freestanding (100)-oriented HfO2 thin film 6 cation layers thick, cut from the ferroelectric orthorhombic Pca2_1 phase, polar axis c, 1×2 cell, bare, 1 Ta for Hf and 1 N for O per 51 Å² cell, dopants in the second cation layer by one-shot HSE06 on r²SCAN+rVV10 orbitals and geometries (remark: not checked against measurements; the doped film is only metastable) -> solution energy, taking up monoclinic TaON and giving off monoclinic HfO2 0.329 eV per Ta
I41/amd TiO2 (anatase) as a freestanding (101) slab 6 cation layers thick, 2×1 supercell, non-passivated, 1 Ta_Ti and 1 N_O in each 39 Å² cell, dopants placed in the second cation layer by r²SCAN on r²SCAN+rVV10 geometries (remark: not checked against measurements) -> solution energy (taking up monoclinic TaON and giving off rutile TiO2) 0.319 eV per Ta, dopant-induced shift in the vacuum-level step ΔE_vac (dopant side minus far side) 0.30 eV